DFT results

hybrid DFT (HSE06) predicts that the complex formed by a F-on-O substitution and a C-on-O substitution in α-aluminum(III) oxide (R-3c) (most stable configuration of each charge state) (remark: the spin is unsure; not checked against measurements) has a relaxation volume for q = +1, E_F at the VBM of 7.0 Å3 and a relaxation volume in charge state +1 with the Fermi level at the conduction band minimum of 15.2 Å3.
DFT (r2SCAN) gives Cl-doped amorphous Ga-Zn-O (one Cl_O, Ga:Zn = 1:2) (charge +1, as a chloride ion, with Cl bonded to Zn at 2.27 Å, Zn at 2.42 Å, Zn at 2.58 Å) (remark: a learned potential made the glass) a harmonic wavenumber of the highest localised defect vibration (host immobilised) of 262 cm^-1 and a Bader effective charge of that Cl of -0.64 e.
DD-r²SCAN predicts that N on O's site next to a vacancy of Zn in InGaZnO4 (P2/m) (with its cations ordered, on the O site with 2 Ga + 2 Zn neighbours at a mean 2.03 Å, net spin 0 μB at charge -1 and 1 μB at charge -2, in a metastable form at charge -1) (remark: one charge is never the lowest (negative U); a lower electronic state was found; such values missed their lab check) has a vertical emission energy for radiative capture of an electron by the defect in charge state -1 of 2.09 eV, a vertical photoionization energy for electron emission from charge state -2 of 3.77 eV, a vertical photoluminescence energy for hole capture at charge -2 of 0.31 eV and an E_abs for hole photoemission to the valence band from q = -1 (vertical) of 2.00 eV.
RPBE gives Mg_1 on clean TiN(100) (remark: the same calculation in r2SCAN+rVV10 missed its lab check on metal adatoms; the program warned about an electronic state) an adatom adsorption energy, E_ads = E(slab+atom) − E(slab) − E(atom) of -0.242 eV.
optB88-vdW//rev-vdW-DF2 predicts that an adlayer of acac on Pt(111) (1.69 nm² cell, acac: acetylacetonate) (remark: not checked against measurements) has a ΔE_f per adsorbate at θ = 4.1 nm⁻² (ref. CH4(g), H2O(g), H2(g)) of 5.11 eV and a ΔE_f per adsorbate at θ = 5.3 nm⁻² (ref. CH4(g), H2O(g), H2(g)) of 5.46 eV.
RPBE//r²SCAN+rVV10 predicts that the reaction SiH2Cl2 → SiH2Cl* + Cl* (dissociative adsorption) on bare wurtzite ZnO(10-10) (periodic cell with a 1.34 nm² cross section) (remark: not checked against measurements; the path is probably at a poor site) has an energy of reaction from isolated reactants to product of -1.32 eV.
HSE06-D3(BJ)//r²SCAN+rVV10 gives the reaction Ge-H* + AlCl3 → Ge-AlCl2* + HCl (ligand exchange on a hydrogen-ended surface) on germanium (100)-(2×1) surface, dimer dangling bonds each saturated by one H (1.28 nm² slab cell) (remark: not checked against measurements; a higher saddle may lie on the way; other bonds change too) an E_a from the adsorbed state of 1.38 eV, a ΔE‡ measured from the infinitely separated reactants of 0.33 eV, a reverse activation energy from the adsorbed products of 0.41 eV and an effective energy barrier including the desorption step (largest climb from any state to any later state) of 1.57 eV.
r²SCAN+rVV10//rev-vdW-DF2 predicts that the HCOOH* → COOH* + H* step on an Ru(10-15) slab with 2.4 Me-amd per nm² already adsorbed (1.69 nm² cell, Me-amd: N,N'-dimethylacetamidinate) (remark: the same calculation in rev-vdW-DF2 missed its lab check on clean surfaces' barriers; any barrier to entering the layer is left out; no saddle, as the path falls straight to the products; the top lies below the separated reactants or products) has an E_max(proposed path) − E(gas-phase reactant) of -0.95 eV.
DFT (r2SCAN) gives Hf on Zr's site next to Ti on Zr's site in monoclinic ZrO2 (P21/c) (charge 0, atom: O with 2 Zr at 2.13 Å, 1 Hf at 2.20 Å and 1 Ti at 2.34 Å, 2.2 Å from the defect) a ground-state Bader charge of O of -1.32 e and a Bader charge difference Δq of O (defective minus pristine crystal) of 0.04 e.
DFT (r2SCAN) gives the complex formed by a C self-interstitial and an As-on-Si substitution in 4H-carborundum (4H polytype, charge state 0, point group Cs) a C-C bond distance at the defect site of 1.402 Å and a total spin magnetic moment of 1 μ_B.
rev-vdW-DF2 predicts that the band of the C-C stretch of CH2 bonded to C and two Mo (mixed with the wag of CH2 bonded to C and two Mo; one mode per cell) at the reacting site after the step Et* → CH2=CH2* + H* (earlier: Et is adsorbed alone) on bare Mo(110) surface (lateral cell size 1.1 nm²) (remark: not checked against measurements; the product may have lower forms) has an infrared intensity per cell for polarization perpendicular to the surface of 0.5 km/mol.
RPBE on rescaled r²SCAN geometries predicts that (111) cleavage through a layer of substitutional P on Ir sites in Ir (iridium) (Fm-3m) (phosphorus sheet concentration 3.91/nm², equivalent to 1 in every 4 primitive planar cells, neutral supercell, split at an interlayer distance of 2.22 Å) (remark: not checked against measurements) has a change in unrelaxed cleavage energy per P atom with respect to the pristine crystal of -1.19 eV, a peak cohesive stress in unrelaxed cleavage, approximated by the stress at r2SCAN's peak-stress opening of 30.5 GPa and a relative change in cohesive strength vs. the pure crystal (estimated at the r2SCAN peak-stress separation) of -18.2 %.
hybrid DFT (HSE06) gives a Mo interstitial defect in monoclinic hafnium(IV) oxide (chemical potentials referenced to the elemental phases) (remark: a lower state may be missing; a hybrid suits this metal reservoir poorly; not checked against measurements) a defect formation energy ΔH_D,q (q = -1, E_F = E_V) of 11.45 eV and a defect formation energy ΔH_D,q (q = -2, E_F = E_V) of 16.84 eV.
HISS gives an O vacancy with added F near the interface of Al2O3 on GaN(0001) (2.7 Å into the amorphous Al2O3 from interface 1, the Ga face, (0001), of GaN against Al2O3) (remark: one site in one model; includes a wider rearrangement of the stack; a lower structure may be missing; not checked against measurements) a passivation reaction energy relative to F2 molecules, with the Fermi level at GaN midgap (negative if exothermic) of -3.46 eV and a passivation energy E_pass (HF in, 1/2 H2 out, negative = exothermic) at midgap Fermi level of GaN of -0.42 eV.
r²SCAN+rVV10 predicts that an I-on-Te substitution in rhombohedral dibismuth tritelluride (R-3m) (3a site, CN = 6 (Bi), d_avg = 3.27 Å) has an iodine Bader net charge at a total defect charge of +1 of -0.51 e.
r²SCAN+rVV10//rev-vdW-DF2 predicts that cyclo[CH(O)CHCHCH2CHCH]* + * → cyclo[CH(O)CHCHCHCHCH]* + H* over Rh(100) (remark: not checked against measurements) has a reaction energy at infinite separation of the adsorbed species of -0.51 eV.